Cl as an interstitial at the interface of PtSi(110) on Si0.5Ge0.5(111), 1.25×10¹⁴ per cm² by r²SCAN (remark: a lone dopant may differ; an idealized interface; this method failed its lab check) => E$_{rel}$ of an interstitial in the Si$_{0.5}$Ge$_{0.5}$ interior vs. the main interface site 2.64 eV, interfacial interstitial energy relative to the main interface site 0.00 eV, E$_{rel}$ of an interstitial in the PtSi interior vs. the main interface site 4.86 eV
substitutional As on the Si site at the β-Si$_{3}$N$_{4}$/Si(111) interface, 1.95×10¹⁴ cm⁻² by HSE06 (remark: another sort of site lies lower; an idealized interface; this method failed its lab check) => total energy with the impurity replacing Si in the interior of Si minus that with it at the main interface site 0.33 eV, E(Si site, 3rd atomic layer of Si) − E(main interface site) 0.00 eV, ΔE$_{site}$ (N-substitutional, at interface, main interface site = 0) -0.08 eV, ΔE(X_Si, bulk β-Si$_{3}$N$_{4}$), referenced to the main interface site 5.92 eV
S in place of As at the interface of Al(001) on GaAs(001), ending in As, 1.56×10¹⁴ per cm² by HSE06 (remark: an idealized interface; the same calculation in r2SCAN failed its lab check on Si and Ge) => energy for As-site substitution in the GaAs interior with respect to the main interfacial site 1.01 eV, energy to move the dopant from the main interface site to the As site in the third atomic layer of GaAs 0.36 eV, ΔE vs. main interface site (As site, GaAs atomic layer 1) 0.00 eV
Si(001)/NiSi(010) heterointerface with B atoms occupying Si sites, 1.69×10¹⁴ cm⁻² by r²SCAN (remark: an idealized interface; this method failed its lab check) => total energy with the impurity replacing Si in the interior of Si minus that with it at the main interface site 1.14 eV, energy change on moving the dopant from the main interface site to the Si lattice site in the seventh atomic layer on the Si side 1.06 eV, E(Si site, 3rd atomic layer of Si) − E(main interface site) 0.76 eV, substitutional impurity energy in the first atomic plane of silicon, referenced to the principal interfacial site 1.01 eV, ΔE vs. main interface site (Si site, NiSi atomic layer 1) 0.00 eV, ΔE (substituting for Si in NiSi atomic layer 2, relative to the main interface site) 0.57 eV
interfacial S occupying the N site in the TiN(111)/GaN(10-10) junction, 3.03×10¹⁴ cm⁻² by r²SCAN (remark: the contact is strongly strained; a lone dopant may differ; an idealized interface; this method failed its lab check on Si and Ge) => energy for N-site substitution in the TiN interior with respect to the main interfacial site 2.04 eV
C54-TiSi$_{2}$(111)//Si(001) interface, Se on Si site, 1.12×10¹⁴ cm⁻² by HSE06 (remark: an idealized interface; the same calculation in r2SCAN failed its lab check) => total energy with the impurity replacing Si in the interior of Si minus that with it at the main interface site 2.08 eV, E(Si site, 3rd atomic layer of Si) − E(main interface site) 0.44 eV, substitutional impurity energy in the first atomic plane of silicon, referenced to the principal interfacial site 0.09 eV, E(X_Si, second atomic layer, C54-TiSi$_{2}$) − E(main interface site) 0.00 eV, substitutional impurity energy on the Si site in bulk C54-TiSi$_{2}$, relative to the main interface site 0.71 eV
B_Si substitutional impurity at the interface between TiN(111) and 4H-SiC(0001), 3.05×10¹⁴ cm⁻² by HSE06 (remark: an idealized interface; the same calculation in r2SCAN failed its lab check on Si and Ge) => substitutional site energy on the Si site in the interior of 4H-SiC, relative to the main interface site 0.73 eV, relative energy of the substitutional impurity on the Si site in the third atomic layer of 4H-SiC, referenced to the main interface site 0.45 eV, energy of the impurity substituting for Si in the first atomic layer of 4H-SiC, relative to the main interface site 0.00 eV
B substituting for Ge or Si at the NiSi$_{0.5}$Ge$_{0.5}$(010)/Si$_{0.5}$Ge$_{0.5}$(001) interface, 1.62×10¹⁴ cm⁻² by r²SCAN (remark: an idealized interface; this method failed its lab check) => ΔE (substituting for Ge in NiSi$_{0.5}$Ge$_{0.5}$ atomic layer 2, relative to the main interface site) 0.24 eV, ΔE (substituting for Si in NiSi$_{0.5}$Ge$_{0.5}$ atomic layer 2, relative to the main interface site) 0.46 eV, energy for Ge-site substitution in the NiSi$_{0.5}$Ge$_{0.5}$ interior with respect to the main interfacial site 0.90 eV
Al in place of Ge or Si at the interface of Si0.5Ge0.5 on Si(110), 1.19×10¹⁴ per cm² by r²SCAN (remark: the alloy is an ordered stand-in) => ΔE (substituting for Si in Si$_{0.5}$Ge$_{0.5}$ atomic layer 2, relative to the main interface site) 0.00 eV, ΔE (substituting for Ge in Si$_{0.5}$Ge$_{0.5}$ atomic layer 2, relative to the main interface site) 0.02 eV, energy for Ge-site substitution in the Si$_{0.5}$Ge$_{0.5}$ interior with respect to the main interfacial site -0.02 eV, energy for Si-site substitution in the Si$_{0.5}$Ge$_{0.5}$ interior with respect to the main interfacial site -0.04 eV
substitutional Al impurity (Ga or In site) at the In$_{0.5}$Ga$_{0.5}$As/InP(001) interface, 1.43×10¹⁴ cm⁻² by HSE06 => energy for In-site substitution in the InP interior with respect to the main interfacial site 0.02 eV, energy to move the dopant from the main interface site to the In site in the third atomic layer of InP 0.00 eV, energy for Ga-site substitution in the In$_{0.5}$Ga$_{0.5}$As interior with respect to the main interfacial site 0.16 eV
Si(111)/NiSi(100) heterointerface with Ge atoms occupying Si sites, 1.3×10¹⁴ cm⁻² by HSE06 (remark: the contact is strongly strained; an idealized interface; the same calculation in r2SCAN failed its lab check) => total energy with the impurity replacing Si in the interior of Si minus that with it at the main interface site 0.01 eV, E(Si site, 3rd atomic layer of Si) − E(main interface site) 0.00 eV, energy for Si-site substitution in the NiSi interior with respect to the main interfacial site 0.37 eV
Si(001)/TiSi(101) heterointerface with B atoms occupying Si sites, 1.69×10¹⁴ cm⁻² by r²SCAN (remark: a lone dopant may differ; an idealized interface; this method failed its lab check) => E$_{rel}$ of an interstitial in the TiSi interior vs. the main interface site 0.42 eV, energy for Si-site substitution in the TiSi interior with respect to the main interfacial site 0.46 eV
S in place of Si at the interface of NiSi2(111) on Si(111), type B, 1.95×10¹⁴ per cm² by HSE06 (remark: a lone dopant may differ; an idealized interface; the same calculation in r2SCAN failed its lab check) => total energy with the impurity replacing Si in the interior of Si minus that with it at the main interface site 0.80 eV, E(Si site, 3rd atomic layer of Si) − E(main interface site) 0.86 eV, ΔE vs. main interface site (Si site, NiSi$_{2}$ atomic layer 1) 0.00 eV, energy for Si-site substitution in the NiSi$_{2}$ interior with respect to the main interfacial site 1.23 eV
Te in place of Ge at the interface of Al(001) on Ge(001), 1.55×10¹⁴ per cm² by HSE06 (remark: a lone dopant may differ; an idealized interface; the same calculation in r2SCAN failed its lab check) => total energy with the impurity replacing Ge in the interior of Ge minus that with it at the main interface site 1.59 eV, E(Ge site, 3rd atomic layer of Ge) − E(main interface site) 0.87 eV, substitutional impurity energy in the first atomic plane of germanium, referenced to the principal interfacial site 0.00 eV
Sb in place of Ge or Si at the interface of C49-TiSi2(010) on Si0.5Ge0.5(001), 1.62×10¹⁴ per cm² by HSE06 (remark: a lone dopant may differ; an idealized interface; the same calculation in r2SCAN failed its lab check) => energy for Ge-site substitution in the Si$_{0.5}$Ge$_{0.5}$ interior with respect to the main interfacial site 1.31 eV, energy to move the dopant from the main interface site to the Si site in the third atomic layer of Si$_{0.5}$Ge$_{0.5}$ 0.72 eV, ΔE (Si-substitutional, 1st atomic layer of C49-TiSi$_{2}$, vs. main interface site) 0.00 eV, −E$_{seg}$ for a dopant on the Si site in bulk C49-TiSi$_{2}$, with E$_{seg}$ = E(main interface site) − E(bulk) 1.85 eV
Si(001)/MoSi$_{2}$(110) heterointerface with S atoms occupying Si sites, 1.12×10¹⁴ cm⁻² by HSE06 (remark: a lone dopant may differ; an idealized interface; the same calculation in r2SCAN failed its lab check) => total energy with the impurity replacing Si in the interior of Si minus that with it at the main interface site 2.10 eV, E(Si site, 3rd atomic layer of Si) − E(main interface site) 0.00 eV, energy for Si-site substitution in the MoSi$_{2}$ interior with respect to the main interfacial site 2.71 eV